We ran r2SCAN+D3(BJ) on As4S5 (P21/m) and found that its minimum first-shell distance around As is 2.245 angstrom and its largest As–ligand distance in the first coordination shell is 2.539 angstrom.